Computed values

When NaLiTiF6 (space group P312, #149) is calculated with WC (remark: doubtful: it includes the strain energy of another functional's geometry), the excess enthalpy over a mechanical mixture of P-31m Li2TiF6 and P-31m Na2TiF6 is 10.40 meV atom⁻¹.